- superlattice built from repeated rutile TiO2/SnO2 (001) bilayers, sublayers of 2 and 2 cation planes, respectively, stress-free P-421m structure: DD-PBE0 on r2SCAN+rVV10 geometries (remark: not checked against measurements) theoretical band gap 3.4 eV